Computed values

[r2SCAN+rVV10] BaSrTeF2 (space group P4/nmm): cell volume per atom = 24.4 A^3/atom